Crystal & Symmetry & System & Functional & Remark & Result & measured \\
\hline
ordered MoSe$_{1.5}$Te$_{0.5}$ & P3m1, No. 156 & neutral missing Se atom (site 1 of 3), supercell size: 24 atoms & PBE+D3(BJ) & - & avg. 1NN radial relaxation around the defect (+ outward, − inward) -0.036 angstrom; max. displacement of host atoms 0.046 angstrom & - \\
ordered Sc$_{0.6}$Al$_{0.4}$N & Immm, No. 71 & - & PBEsol & - & ΔH$_f$ -1.74 eV atom⁻¹ & - \\
RhSi & P21/c & (010) surface, 4.6 Å film & PBE & - & density of states within about 0.2 eV of the Fermi energy 0.428 states/eV per atom & - \\
InBP2 & P3m1 & (11-20) surface, 5.5 Å film & WC & doubtful & WF 5.01 eV & - \\
calcium difluoride & - & (010)-oriented film, ~8 Å thick, outermost F replaced by Cl & PBE0@PBE & - & calculated electronic band gap 5.86 eV & - \\
Hg3SeTe2 & I-4m2 & (100) surface, 4.5 Å film & PBE & doubtful: it includes the strain energy of another functional's geometry & γ$_{surf}$ 0.08 J/m² & - \\
ordered Ga$_{0.75}$Al$_{0.25}$N & P$\bar{4}$3m, No. 215 & neutral missing Ga atom, supercell size: 32 atoms & PBE & - & avg. 1NN radial relaxation around the defect (+ outward, − inward) 0.191 angstrom; max. displacement of host atoms 0.191 angstrom & - \\
ordered Cd$_{0.5}$Hg$_{0.5}$Se & P$\bar{4}$m2, No. 115 & neutral F at an interstitial site, 32-atom simulation cell, with respect to the elemental phases & AM05 & doubtful: it includes the strain energy of another functional's geometry & defect formation energy -1.36 eV & - \\
FePdNi & Imm2 & - & MACE-MPA-0 (machine-learned potential) & - & bulk modulus B$_0$ 172 GPa & - \\
zincblende beryllium telluride & - & - & r2SCAN & - & direction-averaged optical dielectric constant 6.883; zero-frequency electronic refractive index (directional average) 2.623; optical anisotropy Δn (n$_e$ − n$_o$) 0.000 & electronic permittivity = 7 (zinc blende, 298 K, infrared reflection), refractive index = 2.65 (at 589 nm) \\
gold tungsten sulfide (Au$_2$WS$_4$) & P$\bar{4}$2m, No. 111 & nanosheet, 1L nanosheet & PBE+D3(BJ) & - & avg. NN distance r$_{NN}$ 2.332 angstrom; vertical distance between the top and bottom atoms 2.833 angstrom; a-axis length 5.729 angstrom & - \\
WSiC$_2$ & P3m1, No. 156 & neutral Li at an interstitial site, 32-atom simulation cell, with respect to the elemental phases & PET-OMat-S (machine-learned potential) & - & defect formation energy 0.72 eV & - \\
TaNbCN & R3m, No. 160 & (11$\bar{2}$0) facet, 4.7 Å thick layer & SevenNet-l3i5 (machine-learned potential) & - & γ$_{surf}$ 2.49 J/m² & - \\
Zr$_2$CSn MAX phase & - & B-for-C substitution, 1 of 8 replaced & r2SCAN & - & density of states within about 0.4 eV of the Fermi energy 0.362 states/eV per atom & - \\
Bi$_2$OS$_2$ & P4/nmm, No. 129 & nanosheet, 2L & r2SCAN+D3(BJ) & - & E$_{vac}$ − E$_{CBM}$ 4.19 eV & - \\
CoNiSi4 & Pmmn & (100) surface, 3.8 Å film & r2SCAN & - & WF 4.70 eV & - \\